{"compound": "[CeF3(OH)(H2O)3] in aqueous solution", "system": "seven-coordinate pentagonal bipyramid, singlet spin state", "method": "ωB97M-V/SMD//B3LYP-D4 with 12 explicit outer waters", "total intrinsic atomic orbital (IAO) charge on the outer waters [e]": 0.20}
{"compound": "amorphous In-Zn oxide (In:Zn = 2:1)", "system": "O atom (bonded to 3 In and 1 Zn; 3.94 Å from the defect) at interstitial H (charge -1; as a hydroxyl; nearest metals Zn at 2.1 Å, Zn at 2.4 Å, In at 2.7 Å, In at 2.8 Å and In at 2.9 Å)", "method": "r²SCAN", "remark": "such values missed their lab check; a learned potential made the glass; it may ionize in a larger cell; metals trap two of the electrons, and in HSE06 such forms are almost never as stable as charge +1", "¹⁷O NMR quadrupolar coupling parameter C_Q [MHz]": -1.83, "quadrupolar asymmetry": 0.55}
{"compound": "rearranged amorphous SiO2 with free OH groups after adsorption of 1.4 HF/nm²", "system": "surface unit cell of 1.45 nm²", "method": "r2SCAN+rVV10", "remark": "a rebuilt layer, which a real surface needn't reach; from a provisional projection; one patch of a glass that a learned potential made", "mean ICOHP per F-Si bond, added F with 1 Si neighbors [eV]": -9.19, "⟨ICOBI⟩(F–Si), added F, CN_Si = 1": 0.69}
{"compound": "4H-SiC", "space_group": "P63mc", "system": "F on C's site next to a vacancy of C, on the hexagonal site of C and the quasi-cubic site of C, net spin 1 μB at charge +2 and 0 μB at charge +1, in a metastable form at charge +2", "method": "DD-r2SCAN + one-dimensional multiphonon theory with HSE06 coupling", "remark": "it has rearranged away from the named sites; from an extrapolated curve; such values missed their lab check badly, and real capture can be far faster", "direct NMP hole capture cross section, 300 K, charge state +1 [cm²]": 2.2e-17}
{"compound": "monoclinic Ga2O3", "system": "sulfur–nitrogen complex (SO–NO), lowest-energy structure taken separately for each charge", "method": "DD-r2SCAN", "remark": "not checked against measurements", "relaxation volume in charge state +1 with the Fermi level at the valence band maximum [Å3]": 12.5, "ΔV_rel (q = +1, EF = EC) [Å3]": 19.6, "linear strain dependence of the formation energy under in-plane biaxial tension on (001), defect charge +1, Fermi level pinned at the valence band edge [meV/%]": -333, "first derivative of the defect formation energy with respect to tensile strain, [100] uniaxial stress, q = +1, Fermi level pinned at the top of the valence band [meV/%]": -118}
{"compound": "Si0.5Ge0.5(100)(2×1) with two H per dimer (one on each atom)", "system": "etch step (*Ge)(*Si)Ge(OH)2 + H2O(g) + H2O(g) → (*Ge)Ge(OH)3 + *SiH + H2O(g) (H2O breaking the Ge-Si back bond, with a second H2O as the proton's relay; once the site has reacted with 1 H2O), at the Ge that loses its 2.40 Å bond, starting from O at 1.79 and 1.80 Å, Si at 2.40 Å and Ge at 2.44 Å, 1.22 nm² surface cell", "method": "r2SCAN+rVV10", "remark": "its k-points omit Γ, so the gap may be too wide; one random arrangement of the alloy", "highest occupied level of the slab relative to the vacuum level before reaction [eV]": -5.06, "slab LUMO energy vs. vacuum before the reaction step [eV]": -3.37, "slab HOMO energy vs. vacuum after reaction, with any gas-phase product removed [eV]": -5.26}
{"compound": "C_Si–F complex near the interface between SiO2 and the polar faces of 4H-SiC", "system": "interface 1 (SiO2 on the silicon face, (0001), of 4H-SiC), 3.2 Å into the 4H-SiC", "method": "TASK", "remark": "one site in one model; includes a wider rearrangement of the stack; its depth differs with its charge; the same calculation in HSE06 missed its lab check", "Et − Ev (+3/+1), 4H-SiC [eV]": 0.32}
{"compound": "clean (110) InP", "system": "reaction PH2C(CH3)3(g) → PHC(CH3)3* + H* (dissociative adsorption; PHC(CH3)3 goes to the In atom and H to the P atom) at two top atoms that face each other across a trough (bare In and bare P), 1.47 nm² surface cell", "method": "transition-state theory on r2SCAN+rVV10", "remark": "this method missed its lab check on barriers", "log10 of the first-order rate constant in s⁻¹ for barrier crossing from the adsorbed state at 400 °C": 8.3, "log10 of the first-order rate constant in s⁻¹ for barrier crossing from the adsorbed state at 550 °C": 9.1, "log10 of the first-order rate constant in s⁻¹ for barrier crossing from the adsorbed state at 700 °C": 9.7}
{"compound": "amorphous In-Zn mixed oxide with a molar In-to-Zn ratio of 1:3", "system": "H atom (neighbours In at 1.82 Å (which has 4 O), Zn at 1.93 Å (3 O), Zn at 2.22 Å (4 O); nearest O at 2.58 and 2.73 Å) at an O vacancy holding two H (charge 0; as two H on metals; the missing O was bonded to 1 In and 3 Zn; nearest metals In at 2.0 Å, Zn at 2.1 Å, Zn at 2.1 Å, Zn at 2.3 Å and In at 3.3 Å)", "method": "LAK on r2SCAN geometries", "remark": "such values missed their lab check, which had only other elements; a learned potential made the glass", "²H quadrupole coupling constant C_Q [MHz]": 0.047, "quadrupolar asymmetry": 0.51}
{"compound": "NH2 at the mono-H-terminated Ge(111) surface, one H per topmost Ge", "system": "coverage 0.80 per nm², reacted: NH3 (with H from the surface, unbound)", "method": "HSE06-D3//r2SCAN+rVV10", "remark": "not checked against measurements; other products may be lower", "reaction energy for chemisorption from the gas, with reaction at the surface (negative = exothermic) [eV]": -1.95}
{"compound": "wurtzite GaN", "space_group": "P63mc", "system": "Mg on Ga's site next to Si on Ga's site, charge 0, C1 symmetry, local vibrational mode: the 3rd highest of 9, mainly a stretch of N-Si", "method": "RPBE at r2SCAN's lattice", "remark": "may lie within the host's longitudinal optical band", "harmonic wavenumber ν̃ [cm⁻¹]": 764}
{"compound": "reaction Ru(cymene)(tmm)* → Ru(CH2C(CH)CH2)(cymene)* + H* on Ru(0001) precovered with 3.8 NH per nm²", "system": "1.59 nm² cell, cymene: p-cymene, tmm: trimethylenemethane", "method": "RPBE//rev-vdW-DF2", "remark": "the clean surface's value is doubtful; the top lies below the separated reactants or products", "change in transition-state energy from the clean surface, with both energies relative to the gas [eV]": 0.77}